DFT results

Cd3Hg2Zn3S8 (P3m1), at 1.5 GPa by PBEsol -> cell volume per atom 22.2 Å³/atom
triclinic GaAg2BSSe3 (P1) by PBEsol -> formation energy -0.28 eV/atom
cubic GaPdYMg (F-43m) by HSE06 -> cell volume per atom 19.6 Å³/atom
monoclinic ZnMg3O4 (C2/m), at a pressure of 4.5 GPa by PBEsol -> computed band gap 3.37 eV
MnIrCoSi (F-43m), at 12 GPa by PBEsol (remark: without LO-TO splitting) -> highest phonon wavenumber at q = 0 (without LO–TO splitting) 318 cm⁻¹
tetragonal InAu2 (I4/mcm) by PBEsol -> electron-phonon resistivity at 300 K 11.0 micro-ohm cm
Pb2HfSnO6 (Imm2) by r2SCAN -> formation energy -2.09 eV/atom
rhombohedral GaPdO2 (R-3m) by MS-B86bl -> density of states within about 0.4 eV of the Fermi energy 0.141 states/eV per atom